Computed values

Ta2C (P-3m1, No. 164), vacancy-mediated Hf diffusion, Ta sublattice, paired with V_Ta, rich limits at the elemental references or the onset of spontaneous vacancy formation, other compounds not considered / optB86b-vdW on r2SCAN geometries (remark: the same calculation in r2SCAN missed its lab check; diffusion in real samples may be far faster) / activation energy of diffusion with equilibrium vacancies (Ta-rich) 8.58 eV / activation energy of diffusion with equilibrium vacancies (C-rich) 7.58 eV
Mo2C (Pbcn, No. 60), vacancy-mediated Nb diffusion, Mo-site substitution plus Mo vacancy, a < c < b cell convention, element-rich limits at the elemental phases or spontaneous vacancy onset, ignoring other compounds / DFT-r2SCAN (remark: this method missed its lab check; diffusion in real samples may be far faster) / activation energy of diffusion with equilibrium vacancies (Mo-rich) 5.05 eV / activation energy of diffusion with equilibrium vacancies (C-rich) 4.80 eV